crystal & space group & system & method & remark & net magnetic moment [μB/atom] & expt. \\
\hline
Pt2Fe2V(110) surface & No. 12 & 9.5 Å film & r²SCAN & doubtful & 0.83 & - \\
MnIr2Al4 & - & (0001) film, about 13 Å thick (on the ordered crystal's own axes), with Sn for the outermost Al & HSE06 & - & 0.52 & - \\
CrSbS3 (chromium antimony trisulfide) & No. 62 & (001) facet, 6.3 Å film & HSE06 & - & 0.60 & - \\
L12 Pd3Fe & - & - & PBEsol & - & 1.08 & saturation moment per atom 1.1 μB (Cu3Au type, atomically ordered, low temperature) \\